Computed values

At the r²SCAN level, Cs2Sr(CO3)2 (R-3m) shows a mean Cs Bader volume of 32.9 Å³, a mean Sr Bader volume of 17.3 Å³, a mean C Bader volume of 3.5 Å³ and a mean O Bader volume of 16.9 Å³.
According to r²SCAN, the barium silver ruthenium oxide Ba2AgRuO6 (Pmmn) has a mean Ag Bader volume of 14.1 Å³, a mean Ba Bader volume of 22.4 Å³, a mean Ru Bader volume of 9.1 Å³ and a mean O Bader volume of 12.5 Å³.
According to r²SCAN, ZrTi2Ga5 intermetallic (I4/mmm) has a mean Zr Bader volume of 14.9 Å³, a mean Ti Bader volume of 11.9 Å³ and a mean Ga Bader volume of 18.2 Å³.
At the r2SCAN+rVV10 level, the yttrium platinum telluride Y2PtTe (R-3m) shows a mean Y Bader volume of 16.0 Å³, a mean Pt Bader volume of 34.8 Å³ and a mean Te Bader volume of 40.2 Å³.
According to r2SCAN+rVV10, C10H6Cd2Cl4CuN4O4 (C2/c) has a mean Cu Bader volume of 9.6 Å³, a mean Cd Bader volume of 15.6 Å³, a mean C Bader volume of 9.2 Å³, a mean O Bader volume of 16.0 Å³, a mean N Bader volume of 13.9 Å³ and a mean H Bader volume of 5.4 Å³.
According to r²SCAN, W2CoPt8 intermetallic (C2/m) has a mean W Bader volume of 12.6 Å³, a mean Co Bader volume of 10.3 Å³ and a mean Pt Bader volume of 16.2 Å³.
According to r2SCAN+rVV10, Cs2LiCmI6 (Fm-3m) has a mean Cs Bader volume of 43.0 Å³, a mean Li Bader volume of 4.1 Å³, an average Bader volume of Cm of 20.9 Å³ and a mean I Bader volume of 52.4 Å³.
At the r²SCAN level, Mg5PdAl intermetallic (P4/mmm) shows a mean Mg Bader volume of 8.0 Å³, a mean Pd Bader volume of 52.0 Å³ and a mean Al Bader volume of 50.6 Å³.
According to r²SCAN, the samarium platinum germanide SmPtGe (Pmmn) has a mean Sm Bader volume of 17.6 Å³, a mean Pt Bader volume of 24.5 Å³ and a mean Ge Bader volume of 18.4 Å³.
According to r²SCAN, the thallium mercury scandium fluoride TlHgScF6 (P312) has a mean Tl Bader volume of 32.2 Å³, a mean Hg Bader volume of 19.5 Å³, a mean Sc Bader volume of 8.2 Å³ and a mean F Bader volume of 17.1 Å³.
According to r²SCAN, Sc4ZrAl5 intermetallic (P4/mmm) has a mean Sc Bader volume of 12.6 Å³, a mean Zr Bader volume of 18.4 Å³ and a mean Al Bader volume of 24.6 Å³.
According to r²SCAN, Lu3Y5O12 (P1) has a mean Lu Bader volume of 12.5 Å³, a mean Y Bader volume of 12.8 Å³ and a mean O Bader volume of 15.8 Å³.
At the r2SCAN+rVV10 level, the cadmium selenide CdSe (I4/m) shows a mean Cd Bader volume of 23.1 Å³ and a mean Se Bader volume of 36.8 Å³.
According to r2SCAN+U, the lithium uranium oxide LiU2O6 (Pnn2) has a mean Li Bader volume of 3.2 Å³, a mean U Bader volume of 15.2 Å³ and a mean O Bader volume of 15.8 Å³.
At the r²SCAN level, Mg2RhHg2 intermetallic (I4/mmm) shows a mean Mg Bader volume of 5.9 Å³, a mean Rh Bader volume of 28.7 Å³ and a mean Hg Bader volume of 26.8 Å³.
According to r²SCAN, the palladium platinum selenide Pd2PtSe4 (Imma) has a mean Pd Bader volume of 19.3 Å³, a mean Pt Bader volume of 17.9 Å³ and a mean Se Bader volume of 22.6 Å³.
According to r²SCAN, CaMg2Ga4 intermetallic (C2/c) has a mean Ca Bader volume of 14.8 Å³, a mean Mg Bader volume of 7.7 Å³ and a mean Ga Bader volume of 28.8 Å³.
At the r2SCAN+rVV10 level, C6H5O3N (P21) shows a mean C Bader volume of 8.4 Å³, a mean H Bader volume of 4.3 Å³, a mean O Bader volume of 17.2 Å³ and a mean N Bader volume of 12.7 Å³.
According to r²SCAN, Ag2Au8Sb (P4/mmm) has a mean Ag Bader volume of 15.2 Å³, a mean Au Bader volume of 19.4 Å³ and a mean Sb Bader volume of 22.1 Å³.
At the r²SCAN level, SrAg5Ga7 intermetallic (Imm2) shows a mean Sr Bader volume of 18.9 Å³, a mean Ag Bader volume of 19.1 Å³ and a mean Ga Bader volume of 18.2 Å³.
According to r²SCAN, PbYAgS3 (C2/m) has a mean Ag Bader volume of 20.1 Å³, a mean Pb Bader volume of 24.1 Å³, a mean Y Bader volume of 14.4 Å³ and a mean S Bader volume of 26.8 Å³.
At the r2SCAN+rVV10 level, CrGeS3 (R-3) shows a mean Cr Bader volume of 10.0 Å³, a mean Ge Bader volume of 13.9 Å³ and a mean S Bader volume of 24.3 Å³.
At the r²SCAN level, CaNi2Sn2 intermetallic (C2/m) shows a mean Ca Bader volume of 14.7 Å³, a mean Ni Bader volume of 17.0 Å³ and a mean Sn Bader volume of 26.1 Å³.
At the r²SCAN level, Pd4Pt2Au3 intermetallic (C2/m) shows a mean Pd Bader volume of 14.8 Å³, a mean Pt Bader volume of 16.7 Å³ and a mean Au Bader volume of 16.7 Å³.